Simulation summary

## Pt6Ag5 [C2/m], (100) surface, 7.4 Å film
r2SCAN+SOC results
work function: 5.26 eV

## NbMoAs2 [No. 7]
LDA results
density of states within about 0.4 eV of the Fermi level: 0.527 states/eV per atom

## MgRh4Se8 [No. 216], (001) surface, 15.6 Å film
GGA-PBEsol results
surface energy: 0.42 J/m2

## Hf2TiSe4Te2 [C2/m], sheet, 1 layer
HISS results
remark: doubtful
calculated band gap: 0.31 eV

## CuInSn [P42/mmc], (101) surface, 3.6 Å film
HSE12 results
calculated band gap: 0.00 eV

## Pt5Se9Te [No. 156], Te_i^{0} defect, 45-atom cell
r²SCAN results
density of states within about 0.4 eV of the Fermi level: 0.248 states/eV per atom

## La2Rh4CuSn3 [No. 115], V_La^{0} defect, 30-atom cell
r²SCAN results
density of states within about 0.4 eV of the Fermi level: 0.531 states/eV per atom

## VP2O7 [No. 1], neutral vanadium on the P site, 40-atom cell
r²SCAN results
net spin moment of the cell: 4 μB
largest spin moment on one atom: 0.782 μB

## K2IrCl2Br4 [No. 12], (001) surface, 17.5 Å film
r²SCAN results
surface energy: 0.10 J/m2

## ZnOsF6 [No. 143]
GGA-PBEsol results
net moment: 0.25 μB/atom

## CdZn3S2Se2 [No. 8], (010) surface, 7.9 Å film
LDA results
remark: doubtful: it includes the strain energy of another functional's geometry
surface energy: 0.60 J/m2

## D024 TiPt3 [No. 194], vanadium substituting for Ti (site 2 of 2), 1 in 8
r²SCAN results
lattice constant a: 5.548 Å
lattice constant c: 9.033 Å
mean distance from the doped site to its 12 nearest neighbours: 2.774 Å
change in volume per atom: -0.162 %